DFT results

Within DFT-r2SCAN, NaRbCsPO₄ (P2₁/m) (temperature: 300) is found to have a lattice thermal conductivity in its best direction at 300 K by the Boltzmann equation in r2SCAN of 0.97 W/(m K), a lattice thermal conductivity in its worst direction at 300 K by the Boltzmann equation in r2SCAN of 0.80 W/(m K), a ratio of the best direction's lattice thermal conductivity to the worst's at 300 K by the Boltzmann equation in r2SCAN of 1.22, a mean lattice thermal conductivity with one isotope of each element at 300 K by the Boltzmann equation in r2SCAN of 0.91 W/(m K), a mean width of the phonons, as a share of their frequency, at 300 K by the Boltzmann equation in r2SCAN of 6.7 % and a share of the lattice thermal conductivity that is tunnelling between modes at 300 K by the Boltzmann equation in r2SCAN of 23 %.

Within DFT-r2SCAN, strontium stannate (R-3c) is found to have a formation energy of -2.48 eV per atom.

CeLiBr₄F (I-4) was studied in r2SCAN+rVV10, where its volume equals 28.7 Å³ per atom.

Within PBEsol, Reuss's bound at 300 K, Zr₄Sb₃ (I-43d) is found to have a Reuss bulk modulus at 300 K by PBEsol of 112.1 GPa.

MgLi₄SeS₂ (R3m) was studied in DFT-HSE06, where its calculated least direct gap equals 4.38 eV, its density equals 2.46 g/cm³ and its energy above competing phases equals 29 meV/atom.

MgLuLiN₂ (P3m1) was studied in DFT-r2SCAN, where its lattice thermal conductivity in its best direction at 300 K by the Boltzmann equation in r2SCAN equals 11.06 W/(m K), its free path beyond which half of the heat is carried at 300 K by the Boltzmann equation in r2SCAN equals 31.3 nm, its mean lattice thermal conductivity with one isotope of each element at 300 K by the Boltzmann equation in r2SCAN equals 8.74 W/(m K) and its share of the heat-carrying phonons' scattering that is by four-phonon collisions at 300 K by the Boltzmann equation in r2SCAN equals 7 %.

CsInCl3 (Fm-3m) (gap: G0W0) was studied in the Bethe-Salpeter equation (on r2SCAN's bands), where its binding energy of the lowest singlet exciton by the Bethe-Salpeter equation equals 0.478 eV, its separation of the first bright exciton from the lowest singlet equals 5 meV, its total oscillator strength of the first bright exciton equals 4.40 per nm³, its best-polarised oscillator strength of the first bright exciton equals 4.4 per nm³ and its height of the lowest singlet exciton above the lowest triplet equals 171.0 meV.

ordered Zr₀.₅Ti₀.₅Se₂ (P2/c) was studied in r2SCAN+rVV10, where its calculated band gap equals 0.15 eV.